Formula; Space group; System; Functional; Remark; Result; expt.
V5WN6; P-62m; -; revTPSS; -; DOS within ~0.4 eV of EF 0.243 states/eV per atom; -
TaCu2; I4/mmm; -; rev-vdW-DF2; -; DOS within ~0.4 eV of EF 0.740 states/eV per atom; -
V3Mn6Zn2Cd; Cmmm; -; mBEEF; doubtful; "DOS within ~0.4 eV of EF 0.440 states/eV per atom; spin polarisation near the Fermi level -6.04 %; largest on-site spin moment 3.664 Bohr magnetons"; -
HfCoNiGa; Imm2; -; PBEsol; -; "DOS within ~0.4 eV of EF 0.797 states/eV per atom; highest phonon frequency at q = 0 for the cell used in the calculation 214.8 cm⁻¹"; -
corundum-type V2O3; R-3c; -; optB88-vdW; -; "DOS within ~0.4 eV of EF 0.812 states/eV per atom; spin polarisation near the Fermi level 62.12 %; largest on-site spin moment 1.786 Bohr magnetons"; ordered moment = 1.2 μB (for V)
Ta10CoIr; C2/m; -; r2SCAN; -; "DOS within ~0.4 eV of EF 0.694 states/eV per atom; spin polarisation near the Fermi level 4.37 %; highest phonon frequency at q = 0 for the cell used in the calculation 198.5 cm⁻¹; largest on-site spin moment 1.452 Bohr magnetons; E_mix (ref. Ta5Ir and Ta5Co, both Cmmm) 3.012 meV/atom"; -
TaTe; P-6m2; -; r2SCAN+SOC; -; DOS within ~0.4 eV of EF 0.663 states/eV per atom; -
Fe6AlGaGe4; Immm; -; HSE06; -; "DOS within ~0.4 eV of EF 0.342 states/eV per atom; spin polarisation near the Fermi level -5.96 %; largest on-site spin moment 2.800 Bohr magnetons; E_mix (ref. Fe3GaGe2 and Fe3AlGe2, both P6/mmm) 0.571 meV/atom"; -
α-Ti; P63/mmc; -; rev-vdW-DF2; -; DOS within ~0.4 eV of EF 1.287 states/eV per atom; -
ScFeAu4; P4/mmm; -; PBEsol+SOC; -; "DOS within ~0.4 eV of EF 0.662 states/eV per atom; largest on-site spin moment 3.077 Bohr magnetons; largest magnitude of the atomic orbital moment μL 0.020 Bohr magnetons"; -
Sc3In2Ga; P4/mmm; -; LDA; -; DOS within ~0.4 eV of EF 0.869 states/eV per atom; -
Zr5MoN6; P-3m1; -; PBEsol; -; "DOS within ~0.4 eV of EF 0.441 states/eV per atom; Hill-averaged shear modulus GH 143.5 GPa; E_Hill 367.9 GPa; single-crystal elastic constant C11 449.9 GPa; single-crystal elastic constant C12 178.2 GPa; single-crystal elastic constant C13 210.2 GPa"; -
Cu2CdSnSeSTe2; Cm; -; rSCAN; -; DOS within ~0.4 eV of EF 0.107 states/eV per atom; -
YTiN2; C2/m; -; r2SCAN; -; DOS within ~0.4 eV of EF 0.334 states/eV per atom; -
Zr2Se; Cmcm; -; MS1; -; DOS within ~0.4 eV of EF 0.555 states/eV per atom; -
Rh2CuAl9; P-3m1; -; HSE12s; -; DOS within ~0.4 eV of EF 0.350 states/eV per atom; -
Cs2BiSbN2; Cm; -; revTPSS; -; DOS within ~0.4 eV of EF 0.626 states/eV per atom; -
InTi3Ag2; P4/mmm; -; r2SCAN; -; "DOS within ~0.4 eV of EF 0.751 states/eV per atom; spin polarisation near the Fermi level 12.27 %; highest phonon frequency at q = 0 for the cell used in the calculation 226.0 cm⁻¹; largest on-site spin moment 0.990 Bohr magnetons"; -
Ga3AlPBi3; Pmm2; -; BEEF-vdW; -; DOS within ~0.4 eV of EF 0.111 states/eV per atom; -
Pb2CGe; P3m1; -; r2SCAN; -; DOS within ~0.4 eV of EF 0.273 states/eV per atom; -
Ti8Fe2ZnCd; I4/mmm; +0.75% uniaxial strain along [001]; TASK; -; DOS within ~0.4 eV of EF 0.613 states/eV per atom; -
Hf3AgAu2Zn6; Immm; -; WC; -; DOS within ~0.4 eV of EF 0.419 states/eV per atom; -
HfNbPd; P4/nmm; -; WC; -; DOS within ~0.4 eV of EF 0.772 states/eV per atom; -
CoPt4; I4/mmm; -; WC; -; "DOS within ~0.4 eV of EF 1.322 states/eV per atom; spin polarisation near the Fermi level -15.35 %; largest on-site spin moment 1.997 Bohr magnetons"; -
Sc6Se3Te2O; C2/m; -; HSE12s; -; "DOS within ~0.4 eV of EF 0.398 states/eV per atom; E_mix (ref. Sc2SeTe and Sc2SeO, both R-3m) 81.92 meV/atom"; -
Co5PtNi2; I4/mmm; -; r2SCAN; -; "DOS within ~0.4 eV of EF 0.864 states/eV per atom; spin polarisation near the Fermi level -68.54 %; highest phonon frequency at q = 0 for the cell used in the calculation 288.9 cm⁻¹; largest on-site spin moment 2.017 Bohr magnetons; E_mix (ref. Co3Ni and Pt3Ni, both Pm-3m) -4.59 meV/atom"; -
Sc3RuLiAg; I4/mmm; -; HSE06; -; "DOS within ~0.4 eV of EF 0.569 states/eV per atom; Hill-averaged shear modulus GH 36.37 GPa; E_Hill 93.72 GPa; highest phonon frequency at q = 0 for the cell used in the calculation 375.0 cm⁻¹; E_mix (ref. Sc3RuAg2 and Sc3RuLi2, both P4/mmm) -23.39 meV/atom; Poisson's ratio (Hill) 0.288"; -
ZrNb2MoS8; P3m1; -; PBEsol+SOC; -; "DOS within ~0.4 eV of EF 0.460 states/eV per atom; largest on-site spin moment 0.001 Bohr magnetons"; -
Nb2WZn; P4/mmm; -; PBEsol; -; DOS within ~0.4 eV of EF 0.542 states/eV per atom; -
MnFe3Au2C2; Pm; -; rev-vdW-DF2; -; "DOS within ~0.4 eV of EF 0.722 states/eV per atom; spin polarisation near the Fermi level -54.27 %; largest on-site spin moment 2.508 Bohr magnetons"; -
eta-AuSn4; Ccce; -; PBEsol+D3(BJ); -; DOS within ~0.4 eV of EF 0.445 states/eV per atom; -
Zr6C5; C2/m; -; LAK; -; DOS within ~0.4 eV of EF 0.236 states/eV per atom; -